According to r²SCAN, Zr2N2Se (P63/mmc, no. 194) has a crystallographic density D_x of 6.27 g/cm³, a decomposition energy ΔE_d (compound minus competing phases) of -155 meV atom⁻¹ and an energy of cohesion of 6.59 eV/atom. At the r²SCAN level, Ag3SbO4 (P4122, no. 91) shows a crystallographic density D_x of 7.58 g/cm³, a decomposition energy ΔE_d (compound minus competing phases) of 6 meV atom⁻¹ and an energy of cohesion of 3.59 eV/atom. According to r²SCAN, NbIrZn (Pnma, no. 62) has a crystallographic density D_x of 12.49 g/cm³, a decomposition energy ΔE_d (compound minus competing phases) of 87 meV atom⁻¹, an energy of cohesion of 5.40 eV/atom and a D(E_F) of 0.51 per eV per atom. According to r²SCAN+U, Mn16AsO31 (Fmm2, no. 42) has a crystallographic density D_x of 5.21 g/cm³ and a D(E_F) of 0.07 per eV per atom. At the r²SCAN level, RbBi3O4I2 (Amm2, no. 38) shows a crystallographic density D_x of 7.15 g/cm³, a decomposition energy ΔE_d (compound minus competing phases) of 41 meV atom⁻¹ and an energy of cohesion of 3.44 eV/atom. According to r²SCAN, Al31HfO48 (R3, no. 146) has a crystallographic density D_x of 4.29 g/cm³, a decomposition energy ΔE_d (compound minus competing phases) of 49 meV atom⁻¹ and an energy of cohesion of 6.44 eV/atom. At the r²SCAN+rVV10 level, NaNb2TeSe3 (P3m1, no. 156) shows a crystallographic density D_x of 5.88 g/cm³, a decomposition energy ΔE_d (compound minus competing phases) of 57 meV atom⁻¹, an energy of cohesion of 4.60 eV/atom and a D(E_F) of 0.48 per eV per atom. At the r²SCAN+rVV10 level, NdCu4Ag (F-43m, no. 216) shows a crystallographic density D_x of 9.21 g/cm³, a decomposition energy ΔE_d (compound minus competing phases) of -19 meV atom⁻¹ and a D(E_F) of 0.42 per eV per atom. According to r²SCAN+U, BaW2O6 (C2/m, no. 12) has a crystallographic density D_x of 7.08 g/cm³ and a decomposition energy ΔE_d (compound minus competing phases) of 68 meV atom⁻¹. At the r²SCAN level, Laves phase Mg2Cu3Si shows a crystallographic density D_x of 5.29 g/cm³, a decomposition energy ΔE_d (compound minus competing phases) of -74 meV atom⁻¹, an energy of cohesion of 3.54 eV/atom and a D(E_F) of 0.21 per eV per atom. According to r²SCAN, La2Be2GeO7 (P-421m) has a crystallographic density D_x of 5.44 g/cm³, a decomposition energy ΔE_d (compound minus competing phases) of -22 meV atom⁻¹ and an energy of cohesion of 6.34 eV/atom. According to r²SCAN, LiLa4NiO8 (Cmmm, no. 65) has a crystallographic density D_x of 6.86 g/cm³, a decomposition energy ΔE_d (compound minus competing phases) of -40 meV atom⁻¹ and an energy of cohesion of 6.31 eV/atom. At the r²SCAN+rVV10 level, LaBi2 (Cmcm, no. 63) shows a crystallographic density D_x of 9.64 g/cm³, a decomposition energy ΔE_d (compound minus competing phases) of 7 meV atom⁻¹, an energy of cohesion of 3.96 eV/atom and a D(E_F) of 0.43 per eV per atom. At the r²SCANh level, Cu8Ga7SbO16 (C2/m, no. 12) shows a crystallographic density D_x of 6.27 g/cm³ and a decomposition energy ΔE_d (compound minus competing phases) of 90 meV atom⁻¹. According to r²SCAN+rVV10, K2CuP (Cmcm, no. 63) has a crystallographic density D_x of 2.82 g/cm³, a decomposition energy ΔE_d (compound minus competing phases) of -30 meV atom⁻¹ and an energy of cohesion of 2.81 eV/atom. At the r²SCAN+rVV10 level, CaYAlO4 (I4mm) shows a crystallographic density D_x of 4.71 g/cm³, a decomposition energy ΔE_d (compound minus competing phases) of 16 meV atom⁻¹ and an energy of cohesion of 6.67 eV/atom.